DFT results

Calculations on a lanthanum dopant on a zirconium site in scheelite-type ZrGeO4 (1-in-4 replacement) with DD-PBE0 yield a theoretical largest Eg near the Fermi energy of 4.589 eV, a theoretical energy gap between occupied and unoccupied states of 0.958 eV, a total spin moment per cell of 1 Bohr magnetons and a maximum local spin moment of 0.345 Bohr magnetons.
Calculations on Cd2Zn3SSe4 (space group R3m) with HISS yield a theoretical largest Eg near the Fermi energy of 2.294 eV and a theoretical energy gap between occupied and unoccupied states of 2.294 eV.